Computed values

DFT (PBEsol) run on Mg1 N2 Sr2 (space group I4/mmm) (remark: doubtful: it relaxed to a cell whose proportions differ from the given one's by over 8%) finished: volume per atom = 20 Å³ per atom
optB88-vdW run on Cs4 I12 Pb3 Sn1 (space group Im-3m) finished: electron effective mass = 0.17 mₑ